* Mn diffusion along the coincidence interface of Cu(001) with TiN(001), periodic interface cell with 13:9 surface cells, 33.7° between the lattices, TiN strain 1.5% × 1.5%: RPBE (remark: the same calculation in r2SCAN missed its lab check; an idealized interface) energy difference between substitutional Mn and the most stable state of Mn there 0.00 eV, energy of the Mn_Cu–v_Cu pair above the most favourable Mn configuration there 0.32 eV, relative energy of the Mn interstitial or interstitialcy, referenced to the most stable Mn state there 0.32 eV
* CH₂N₅⁻ binding to [Sn(CH₃N₅)(OH)(H₂O)₂]⁺ in water to give [Sn(CH₂N₅)(CH₃N₅)(OH)] with release of 2 H₂O, ligand, in any protonation state: 5-aminotetrazolate: LC-ωPBE-D3(BJ)/SMD//B3LYP-D4 with no outer waters (remark: the same calculation in ωB97M-V/SMD missed its lab check; the method's mean absolute error on like measurements is 10.4 log units) log10 of the stability constant at 25 °C 7.3
* SiH₃SiHSiH₃ adsorbed on Si-terminated CoSi₂(111) precovered with 4.0 (Cp) per nm², surface cell area 1.49 nm²: r²SCAN+rVV10//rev-vdW-DF2 (remark: the same calculation in rev-vdW-DF2 missed its lab check on clean surfaces; a bond is so stretched that an adsorbate may be little more than its pieces; the layer rearranges into a higher form than its reference, and a lower one may exist; an adsorbed state may be short-lived; the layer has a lower arrangement that the search missed; the clean surface was searched harder than the layer; the clean surface's cell may differ in width) change in adsorption energy relative to the clean surface (positive = weaker binding) 2.01 eV
* wurtzite GaN in P63mc, Os on Ga's site, charge +2, spin 1/2, about Cs symmetry, nucleus: Ga with 4 N at 1.92 to 2.01 Å, 3.19 Å from the atom with the most spin: DD-PBE0 on HSE06 geometries nuclear quadrupole coupling constant (NQCC) of gallium-69 21.7 MHz, net unpaired spin inside the atomic Voronoi polyhedron -0.001 electrons
* the gas-phase ligand exchange Hf(CH3)2F2 + Al(CH3)3 → Hf(CH3)3F + Al(CH3)2F: ωB97M-V//ωB97X-D3(BJ) (remark: not checked against measurements) enthalpy of reaction at 298 K 34.3 kJ/mol, ΔG_r at 1 bar and 100 °C 26.8 kJ/mol, ΔG_r at 1 bar and 200 °C 24.9 kJ/mol, ΔG_r at 1 bar and 300 °C 23.0 kJ/mol, ΔG_r at 1 bar and 400 °C 21.1 kJ/mol
* MFM capacitor of tetragonal (P4mm) PbZr₀.₅Ti₀.₅O₃ (001) with its Ni-terminated NiAl(001) top and bottom electrodes shorted, 17 cation planes thick, ending in PbO, ordered alloy, CsCl-type NiAl strained to fit the film, abrupt single-domain model, planes counted from the interface that the polarization points away from: r²SCAN+rVV10 (remark: not checked against measurements) layer-resolved out-of-plane cation–anion polar shift (cation layer 7) 0.45 angstrom, layer-resolved out-of-plane cation–anion polar shift (cation layer 8) 0.34 angstrom, layer-resolved out-of-plane cation–anion polar shift (cation layer 9) 0.45 angstrom, layer-resolved out-of-plane cation–anion polar shift (cation layer 10) 0.34 angstrom, layer-resolved out-of-plane cation–anion polar shift (cation layer 11) 0.45 angstrom, layer-resolved out-of-plane cation–anion polar shift (cation layer 12) 0.34 angstrom
* amorphous gallium zinc oxide with an atomic Ga:Zn ratio of 2:1, Ga atom (with a share of the trapped electrons; neighbours O at 1.85, 1.88 and 1.97 Å; nearest metal Ga at 2.65 Å; 1.42 Å from the defect) at an O vacancy (charge 0; the missing O was bonded to 2 Ga and 1 Zn; nearest metals Ga at 1.4 Å, Ga at 1.5 Å, Zn at 2.1 Å, Zn at 3.1 Å and Ga at 3.1 Å): HSE06 ΔSCF on r²SCAN geometries (remark: not checked against measurements; a learned potential made the glass) Ga 2p chemical shift in binding energy, referenced to the average of all Ga sites in the defect-free film -0.42 eV
* SiH2(NEt2)2 adsorbed on fluorinated β-Ga2O3(010), with 2.9 terminal F and 8.7 bridging F per nm², coverage 0.49 per nm², intact: r²SCAN+rVV10 (remark: the surface is metastable, as it has a lower form) deformation energy of the surface 2.14 eV, energy cost of distorting the adsorbate from its free geometry to its adsorbed geometry 2.84 eV, interaction energy of the strained adsorbate and surface in the distortion/interaction analysis -7.35 eV, non-local van der Waals contribution to the adsorption energy -0.92 eV
* H⁺-coupled one-electron reduction of aqueous [MoO₃Cl₂(H₂O)]²⁻ to [MoOCl₂(OH)₃]²⁻: r²SCAN-D4/SMD//B3LYP-D4 with no outer waters (remark: the same calculation in ωB97M-V/SMD missed its lab check; the method's mean absolute error on like measurements is 0.26 V) E° vs SHE -0.31 V
* solid Ga(thd)3, ordered C2/c representation of a disordered molecular crystal, 4-formula-unit primitive cell, hypothetically packed as in the analogous Sc compound: r²SCAN-D4//rev-vdW-DF2 (remark: the same calculation in rev-vdW-DF2 missed its lab check on differences between like compounds) E_sub (no ZPE or thermal corrections) 132.0 kJ/mol, sublimation enthalpy at 298 K from the static energy with a −2RT correction 127.0 kJ/mol, D4 dispersion contribution to the static sublimation energy 103.9 kJ/mol
* amorphous indium zinc oxide with an atomic In:Zn ratio of 2:1, metal atom (of those within 4 Å) whose 1s level changes most at interstitial H (charge +1): HSE06 on r²SCAN geometries (remark: such values missed their lab check, which had only other elements; a learned potential made the glass; some sites include a lasting rearrangement of the glass) ¹¹⁵In NMR quadrupolar coupling magnitude abs(C_Q), averaged over 18 In sites 257 MHz, ¹¹⁵In nuclear quadrupole coupling constant C_Q (absolute value, minimum over 18 indium sites) 130 MHz, largest ¹¹⁵In NMR quadrupolar coupling magnitude C_Q among 18 sites where the atom in question is indium 419 MHz, 1σ spread in the magnitude of C_Q(¹¹⁵In) across 18 In sites 76 MHz, ¹¹⁵In NMR quadrupolar coupling magnitude abs(C_Q), averaged over the 11 sites with 5 In–O bonds each 274 MHz, ¹¹⁵In NMR quadrupolar coupling magnitude abs(C_Q), averaged over the 6 sites with 6 In–O bonds each 229 MHz
* α-cristobalite SiO₂(101) surface with 4.9 single silanol groups per nm², band of the Si-O stretch of OH bonded to Si (mixed with the bend of OH bonded to Si; motion of the slab's own bonds; 6 modes per cell) at the reacting site before the step O-H* + SiMe2(NMe2)2 → O-SiMe2(NMe2)* + HNMe2, cell area 1.6 nm²: rev-vdW-DF2 average length of the stretching bonds 1.645 angstrom